Calculations on two MnP-type PtSi(010) crystals separated by 7 atomic planes of rock-salt TiN(111) with N termination (layers given from bottom to top, coincidence supercell of 3:13:3 surface cells, strain ≤ 2.8%, close-packed directions rotated by 1° then 1° from one crystal to the next) with PBEsol (remark: the same calculation in r2SCAN missed its lab check; an idealized interface; a lower structure may exist) yield a W_adh (lower PtSi/TiN interface) of 2.55 J/m².
Calculations on the Mo2N (fcc metal with ordered N in half of its octahedral holes)(001) / fcc Rh(111) junction (from bottom to top, interface supercell of 5:15 surface cells, strain no more than 1.9%, close-packed rows 4° off those of the crystal before) with PBEsol (remark: the same calculation in r2SCAN missed its lab check; an idealized interface) yield an adhesion energy of rhodium on Mo2N of 3.74 J/m².